DFT results

* amorphous InGaZnO4 (cooled at 3 K/ps), H atom (neighbours Zn at 1.81 Å (which has 4 O), Zn at 2.13 Å (4 O); nearest O at 2.35 and 2.39 Å) with the most spin in its sphere at interstitial H (charge 0; as H on metal; nearest metals Zn at 1.8 Å, Zn at 2.1 Å, In at 2.6 Å, Zn at 2.8 Å and In at 3.1 Å): HSE06 on r²SCAN geometries (remark: a learned potential made the glass; the structure isn't a minimum in HSE06; this form is never the stable one in HSE06) s-projected atomic spin population (PAW sphere) 0.293 electrons